Calculations on a neutral Y interstitial in YPt3P (Pm) (30-atom cell, from the pure elements) with rev-vdW-DF2 (remark: doubtful: it includes the strain energy of another functional's geometry) yield an E_f of 0.93 eV.
Calculations on a neutral missing magnesium atom (v_Mg) (site 2 of 2) in MgZn₂O₃ (Amm2, no. 38) (24-atom host supercell, chemical potentials taken from the elemental phases) with r²SCAN+rVV10 yield an E_f of 8.31 eV.
With r²SCAN+SOC, we obtain for a neutral carbon antisite on the molybdenum site (C_Mo) (site 1 of 2) in TiMoSiC₃ (P3m1, no. 156) (48-atom host supercell, chemical potentials taken from the elemental phases) (remark: doubtful: it includes the strain energy of another functional's geometry) an E_f of 1.54 eV.
Calculations on a neutral sodium antisite on the zinc site (Na_Zn) (site 2 of 3) in KNaZn₃O₄ (Cm, no. 8) (27-atom host supercell, chemical potentials taken from the elemental phases) with PBEsol yield an E_f of 1.17 eV.
With PBEsol, we obtain for a neutral arsenic antisite on the gallium site (As_Ga) (site 2 of 3) in In₃Ga₃N₄As₂ (P3m1, no. 156) (36-atom host supercell, chemical potentials taken from the elemental phases) an E_f of 2.02 eV.
Calculations on a neutral Mg-on-Nb antisite in Mg2NbIr (F-43m) (64-atom cell, from the pure elements) with LDA (remark: doubtful: it includes the strain energy of another functional's geometry) yield an E_f of 0.58 eV.
Calculations on a neutral silicon antisite on the carbon site (Si_C) (next to 4 Si) in TiSi₂C₃ (P3m1, no. 156) (54-atom host supercell, chemical potentials taken from the elemental phases) with HSE06 (remark: doubtful: it includes the strain energy of another functional's geometry) yield an E_f of 2.66 eV.
Calculations on a neutral native manganese interstitial (Mnᵢ) in CsLiMnTe₂ (I4̄m2, no. 119) (45-atom host supercell, chemical potentials taken from the elemental phases) with HSE06 (remark: not the ground state; doubtful: it includes the strain energy of another functional's geometry) yield an E_f of 2.40 eV.
With r²SCAN+rVV10, we obtain for a neutral native ruthenium interstitial (Ruᵢ) in SrRuP (P4/nmm, no. 129) (24-atom host supercell, chemical potentials taken from the elemental phases) an E_f of 1.80 eV.
With vdW-DF3-opt2, we obtain for a neutral S-on-Se antisite (next to 1 Hg and 3 Zn) in HgZn2SSe2 (P3m1) (24-atom cell, from the pure elements) (remark: doubtful: it includes the strain energy of another functional's geometry) an E_f of -0.19 eV.
Calculations on a neutral missing silver atom (Va_Ag) in V₂AgO₆ (P1̄, no. 2) (36-atom host supercell, chemical potentials taken from the elemental phases) with PBEsol yield an E_f of 1.55 eV.
Calculations on a neutral missing phosphorus atom (v_P) (site 1 of 2) in InGaPAs (P2, no. 3) (24-atom host supercell, chemical potentials taken from the elemental phases) with PBEsol yield an E_f of 2.36 eV.
With rev-vdW-DF2, we obtain for a neutral selenium antisite on the tin site (Se_Sn) in LaSnSe (P4/nmm, no. 129) (24-atom host supercell, chemical potentials taken from the elemental phases) (remark: doubtful: it includes the strain energy of another functional's geometry) an E_f of -1.15 eV.
With HSE06, we obtain for a neutral missing nickel atom (v_Ni) in Rb₂NiF₄ (I4/mmm, no. 139) (28-atom host supercell, chemical potentials taken from the elemental phases) (remark: doubtful: it includes the strain energy of another functional's geometry) an E_f of 6.48 eV.
Calculations on a neutral native sulfur interstitial (Sᵢ) in Cd₂Zn₃S₃Se₂ (Imm2, no. 44) (30-atom host supercell, chemical potentials taken from the elemental phases) with r2SCAN yield an E_f of 1.53 eV.
With SevenNet-l3i5 (machine-learned potential), we obtain for a neutral missing strontium atom (v_Sr) (site 2 of 2) in Sr₂Ag₂PBi (P3m1, no. 156) (24-atom host supercell, chemical potentials taken from the elemental phases) an E_f of 2.00 eV.
Calculations on a neutral missing nickel atom (v_Ni) in Pd₄Ni (R3̄m, no. 166) (35-site supercell, μ_Pd at the Pd-rich limit) with r2SCAN yield an E_f of 1.21 eV.
With SevenNet-l3i5 (machine-learned potential), we obtain for a neutral gold antisite on the silver site (Au_Ag) (6-fold site) in Ag₃AuS₂ (C2/c, no. 15) (24-atom host supercell, chemical potentials taken from the elemental phases) an E_f of 0.17 eV.
With PET-OMat-S (machine-learned potential), we obtain for a neutral Mn-on-Zr antisite (site 1 of 2) in Zr2TiMnS6 (R3) (30-atom cell, from the pure elements) an E_f of 2.48 eV.
With PBEsol, we obtain for a neutral interstitial oxygen atom (Oᵢ) in Pt₃Ni₅ (Cmmm, no. 65) (32-site supercell, μ_Pt at the Pt-rich limit) an E_f of 0.65 eV.
Calculations on a neutral zinc antisite on the strontium site (Zn_Sr) (12-fold site) in SrCa₃Zn (Cm, no. 8) (30-atom host supercell, chemical potentials taken from the elemental phases) with r²SCAN+SOC (remark: doubtful: it includes the strain energy of another functional's geometry) yield an E_f of 0.67 eV.
With PBEsol, we obtain for a neutral missing arsenic atom (v_As) (site 1 of 2) in TaNb₃As₂P₂ (C2, no. 5) (32-atom host supercell, chemical potentials taken from the elemental phases) an E_f of 4.13 eV.
Calculations on a neutral yttrium antisite on the indium site (Y_In) (site 2 of 2) in CsYIn₂Cl₆ (R3, no. 146) (30-atom host supercell, chemical potentials taken from the elemental phases) with BLYP (remark: doubtful: it includes the strain energy of another functional's geometry) yield an E_f of 0.17 eV.
Calculations on a neutral missing magnesium atom (v_Mg) (next to 1 Ca, 12 Mg and 1 Pd) in CaMg₁₁Pd (C2/m, no. 12) (52-atom host supercell, chemical potentials taken from the elemental phases) with HSE06 (remark: doubtful: it includes the strain energy of another functional's geometry) yield an E_f of 0.85 eV.